First-principles data

compound, space group, functional, V/N [Å³/atom]
Cu4Si3, I4/mmm, DFT-r2SCAN, 13